{"formula": "MnB₂", "sg": "No. 191", "case": "V_Mn (q = 0) defect, 24-atom cell, B-rich", "xc": "PET-OMat-S (machine-learned potential)", "formation energy [eV]": 0.33}
{"formula": "ordered Ge₁.₅Si₁.₅N₄", "sg": "No. 174", "case": "V_Si (q = 0) defect, 28-atom cell, from the pure elements", "xc": "DFT-r2SCAN", "formation energy [eV]": 11.97}
{"formula": "6H-ZnS", "sg": "P63mc", "case": "neutral S vacancy (site 3 of 3), 36-atom cell, Zn-rich", "xc": "SevenNet-l3i5 (machine-learned potential)", "formation energy [eV]": 2.48}
{"formula": "Mg₂CdZn₃O₆", "sg": "No. 8", "case": "Cd_Mg (q = 0) defect (site 1 of 2), 24-atom cell, from the pure elements", "xc": "DFT-PBE", "formation energy [eV]": 3.53}